Computed values

Compound & Symmetry & Case & Method & Result \\
\hline
Au1 Ba1 P1 & P-6m2, no. 187 & - & r²SCAN & density of states within about 0.2 eV of the Fermi energy 0.078 states/eV per atom \\
Al2 V3 & P4/mbm, no. 127 & at 10 GPa & r²SCAN & 589 nm reflectivity 51.53 %; RI at 589 nm 3.660; extinction coefficient at 589 nm 2.913; RI at 193 nm 2.149; extinction coefficient at 193 nm 1.621 \\